Q: What does DFT (PBE) give for HfW5N6 (#12)?
A: The volume is 11 Å³ per atom.

Task: estimate the DFT (PBE) result for AuCu3-type Pd3Mg.
Answer: density 9.138 g/cm³, mean distance to the nearest neighbour 2.805 Å, lattice constant a 3.967 Å and mean distance from the Mg site to its 12 nearest neighbours 2.805 Å

Q: What does r2SCAN0 give for Cu3TeS3Cl (#160) (under biaxial strain of -2.4% in the (10-10) plane, other dimensions fixed)?
A: The theoretical band gap is 2.6 eV.

Q: What does DFT-LDA give for GeGa2Te4 (#166)?
A: The volume is 26 Å³ per atom.

Q: What does MACE-MPA-0+D3(BJ) (machine-learned potential) give for Ba2SrTi3O9 (#156) (uniaxial strain ε = +1% along [1-100])?
A: The energy relative to the unstrained cell is 0.719 meV/atom and the uniaxial stress, positive in tension is 1.760 GPa.

Task: estimate the PW91 result for SiSn (#8) (shear strain of +3% between the [100] and [010] directions).
Answer: energy relative to the unstrained cell 2.360 meV/atom and shear stress 0.932 GPa

Q: What does DFT-LDA give for SnSi3Ge4 (#160) (biaxially strained by -1.2% in the (10-10) plane)?
A: The lattice constant a is 3.996 Å, the lattice constant c is 38.74 Å, the density is 4.635 g/cm³, the mean distance to the nearest neighbour is 2.387 Å, the shortest distance from Si to its first shell of neighbours is 2.346 Å and the longest distance from Si to its first shell of neighbours is 2.420 Å.

Q: What does DFT (PBEsol) give for BaCaHf2O6 (#6) (at the lattice parameters of BaCaTi2O6) (remark: doubtful)?
A: The hole mass (harmonic mean over directions) is 0.823 m_e.

Task: estimate the DFT (PBEsol) result for Mg3CuO4 (#221) (at the lattice parameters of Mg3CdO4).
Answer: density of states within about 0.2 eV of the Fermi level 0.192 states/eV per atom, shear modulus (Hill average) 62.03 GPa, Young's modulus (Hill average) 151.4 GPa, elastic constant C11 128.0 GPa, elastic constant C12 71.32 GPa and elastic constant C44 104.0 GPa

Task: estimate the rev-vdW-DF2 result for Sc2Ge2Se5 (#164).
Answer: mean electron mass 0.24 electron masses

Task: estimate the SevenNet-0 (machine-learned potential) result for SrCa6Ge (#123).
Answer: volume 37 Å³ per atom

Q: What does LDA+SOC give for SnGe (F-43m) (remark: doubtful: it includes the strain energy of another functional's geometry)?
A: The energy relative to the P2/c structure is -66.03 meV/atom.

Q: What does DFT (PBEsol) give for In2CrO6 (#162) (uniaxial strain ε = +1.5% along [0001])?
A: The lattice constant a is 5.185 Å, the lattice constant c is 4.342 Å, the density is 6.202 g/cm³, the mean distance to the nearest neighbour is 1.913 Å, the shortest distance from O to its first shell of neighbours is 1.841 Å and the longest distance from O to its first shell of neighbours is 1.841 Å.

Task: estimate the PET-MAD-S 1.6+D3(BJ) (machine-learned potential) result for Ge2O3H2 (#148).
Answer: volume 13 Å³ per atom

Q: What does DFT (PBE) give for WMoCo6 (#187) (uniaxial strain ε = -2% along [11-20])?
A: The mean transverse strain is 0.524 %.

Task: estimate the revPBE result for TiSnS4 (#164) (at 1 GPa).
Answer: theoretical smallest direct gap 0.448 eV